- Li2InAlSe4 (space group I-4): PET-OMAD-S+D3(BJ) (machine-learned potential) arithmetic mean of the Voigt and Reuss shear moduli 14.41 GPa, Young's modulus (Voigt–Reuss–Hill average) 38.57 GPa, elastic tensor component C11 51.26 GPa, elastic tensor component C12 30.32 GPa, elastic tensor component C13 35.71 GPa, elastic tensor component C33 53.77 GPa
- YSc6InN8 (space group Cmmm): PET-MAD-S 1.6 (machine-learned potential) arithmetic mean of the Voigt and Reuss shear moduli 139.3 GPa, Young's modulus (Voigt–Reuss–Hill average) 334.2 GPa, Poisson's ratio νH in the Hill approximation 0.199, longitudinal sound velocity vl (polycrystalline) 8.529 km/s, polycrystalline transverse sound velocity 5.227 km/s, Debye temperature ΘD from the average sound velocity 752.1 K